C$_{16}$H$_{24}$N$_{6}$O$_{8}$ in P$\bar{1}$
functional: r²SCAN+rVV10
shear modulus: 9.8 GPa
Young's modulus: 26.4 GPa
Poisson ratio: 0.35
density: 1.58 g/cm³
hydrostatic bulk modulus: 19.0 GPa
universal anisotropy index: 11

WNi3Pd2 in Cmmm
functional: DFT-r2SCAN
reflectance (450 nm): 67 %
reflectance (550 nm): 68 %
reflectance (633 nm): 66 %
reflectance (650 nm): 65 %

La8 Ru1 Zn2 in C2/m
functional: DFT-r2SCAN
reflectance (450 nm): 60 %
reflectance (550 nm): 64 %
reflectance (633 nm): 64 %
reflectance (650 nm): 64 %

Ca1 Ni1 Pt1 in Imma
functional: DFT-r2SCAN
plasma frequency: 3.95 eV
rms Fermi velocity: 3.31 ×10⁵ m/s
resistivity times mean free path: 11.4 ×10⁻¹⁶ Ω m²
lowest plasma frequency: 3.64 eV
highest plasma frequency: 4.27 eV
resistivity times mean free path along best axis: 10.3 ×10⁻¹⁶ Ω m²

Ag6 In6 Sr1 in Immm
functional: DFT-r2SCAN
mean Bader basin volume (Sr): 19.8 Å³
mean Bader basin volume (Ag): 20.2 Å³
mean Bader basin volume (In): 23.0 Å³

Br1 Ni1 O1 in P4/nmm
functional: r²SCAN+U+rVV10
formation energy: -0.66 eV per atom

Mg31 Ni1 O32 in Pm$\bar{3}$m
functional: r²SCAN+U
magnetisation: 0.039 T

Cr1 O6 Sb1 Zr1 in P4$_{2}$nm
functional: r²SCAN+U shifted to the HSE06 gap
onset of direct absorption at 1 per μm: 4.53 eV
computed onset above band gap: 0.27 eV
onset of direct absorption at 10 per μm: 5.71 eV
direct absorption at 589 nm: 0.00 per μm
efficiency of an ideal solar cell 0.5 μm thick by direct absorption: 0.0 %

La11Ni4Ag9 in Cmmm
functional: DFT-r2SCAN
formation energy: -0.27 eV per atom

La1 P1 Pt2 Sn1 in P4/nmm
functional: DFT-r2SCAN
density: 11 g/cm³

As2 Pd1 Zr2 in P6$_{3}$/mmc
functional: DFT-r2SCAN
interband ε2 (0.5 eV): 63
interband ε2 (0.75 eV): 48
interband ε2 (1 eV): 34
interband ε2 (1.25 eV): 29
interband ε2 (1.5 eV): 25
interband ε2 (2 eV): 19

Rh6In2C in P4/mmm
functional: DFT-r2SCAN
reflectance (450 nm): 53 %
reflectance (550 nm): 66 %
reflectance (633 nm): 66 %
reflectance (650 nm): 66 %